Simulation summary

OsSi (Pm-3m), free-standing 1.87 nm thick (110) film, 9 atomic layers; PBEsol on rescaled r2SCAN geometries (remark: this method missed its lab check on elements' work functions); work function Φ: 5.13 eV
N-adsorbed W(110) (θ = 10.6 N/nm², initially adsorbate-free surface), 0.85 nm² cell; rev-vdW-DF2//r2SCAN+rVV10 (remark: a rebuilt layer, which a real surface needn't reach; r2SCAN+rVV10 missed its lab check on level shifts); work function Φ: 4.87 eV; work function change upon surface modification: -0.13 eV